DFT results

C$_{2}$H$_{4}$ adsorbate on the clean (110) face of rutile-structured SnO$_{2}$ (adsorbed without dissociation, 0.78/nm²) was studied in ωB97M-V//r2SCAN+rVV10 (remark: depends on the slab's thickness), where its binding energy to the surface (negative if bound) equals -1.75 eV.